tetragonal rutile stannic oxide, Mgᵢ migration, path: the lowest for long-range travel along one line, charge +2 / DFT (PBEsol) (remark: not checked against measurements) / isotropic activation elastic dipole (saddle minus orientationally averaged initial state, expansion positive): 2.4 eV